{"compound": "monoclinic Y4SiSe2S", "space_group": "P2/m", "method": "r2SCAN meta-GGA", "dip position in the reflection spectrum [nm]": 700, "reflectance at the local minimum of the reflection spectrum [%]": 23}
{"compound": "ZrVO4", "space_group": "P2/c", "method": "r2SCAN+U", "rigidity modulus [GPa]": 99.6, "Young's modulus [GPa]": 262, "Poisson ratio (ν)": 0.31, "density [g/cm³]": 5.48, "bulk modulus −V(∂P/∂V) [GPa]": 231, "Ranganathan–Ostoja-Starzewski anisotropy index": 0.24}